Computed values

cubic gallium arsenide, gallium monovacancy neighboring a substitutional nitrogen impurity at the arsenic site, charge -2, spin 1/2, about C1 symmetry, nucleus: As with 4 Ga at 2.45 to 2.50 Å, 7.71 Å from the atom with the most spin
functional: DD-PBE0 on HSE06 geometries
remark: the isotropic part lacks core polarization
A_iso(⁷⁵As): 15.3 MHz
⁷⁵As dipolar hyperfine coupling A_dip (A∥ = A_iso + 2A_dip): 14.1 MHz